First-principles data

V8SiGe3 (space group P422), with the lattice vectors of Mo8SiGe3 by r2SCAN meta-GGA (remark: without LO-TO splitting) -> highest zone-center phonon frequency 389 cm-1
B7AlN4P4 (space group P3m1) by PET-OMat-S (machine-learned potential) -> shear modulus (Hill average) 105.2 GPa, Young's modulus (Hill average) 267.7 GPa, elastic constant C11 333.2 GPa, elastic constant C12 132.4 GPa, elastic constant C13 77.30 GPa, elastic constant C33 544.5 GPa